- VNd3O4Se3 (Pm, #6): DFT-r2SCAN nearest neighbours (V–O) 1.98 Å, nearest neighbours (Nd–O) 2.34 Å, nearest neighbours (Se–Se) 2.48 Å, nearest neighbours (V–Se) 2.49 Å
- Sr-Au-Zn compound Sr2Au3Zn (Fmmm, #69): DFT-r2SCAN nearest neighbours (Au–Zn) 2.56 Å, nearest neighbours (Sr–Au) 3.31 Å
- barium zinc gallium germanide (Ba2Zn3Ga4Ge) (P-4m2, #115): DFT-r2SCAN nearest neighbours (Zn–Ga) 2.64 Å, nearest neighbours (Ga–Ge) 2.66 Å, nearest neighbours (Ba–Ga) 3.41 Å
- sodium thallium barium chloride (NaTlBaCl6) (P312, #149): r2SCAN+rVV10 nearest neighbours (Tl–Cl) 2.60 Å, nearest neighbours (Na–Cl) 2.74 Å, nearest neighbours (Ba–Cl) 3.07 Å
- francium chromium fluoride (Fr3CrF7) (Pbam, #55): r2SCAN+U nearest neighbours (Cr–F) 1.83 Å, nearest neighbours (Fr–F) 3.08 Å
- ScHf2Ga2 (P4/mbm): DFT-r2SCAN nearest neighbours (Ga–Ga) 2.52 Å, nearest neighbours (Hf–Ga) 2.78 Å, nearest neighbours (Sc–Ga) 2.85 Å
- cesium copper palladium oxide (Cs2CuPdO4) (Amm2, #38): r2SCAN+U nearest neighbours (Cu–O) 1.82 Å, nearest neighbours (Pd–O) 1.97 Å, nearest neighbours (Cs–O) 2.96 Å
- Ba2BiV2O7(PO4) (P21/c): DFT-r2SCAN nearest neighbours (P–O) 1.51 Å, nearest neighbours (V–O) 1.66 Å, nearest neighbours (Bi–O) 2.27 Å, nearest neighbours (Ba–O) 2.77 Å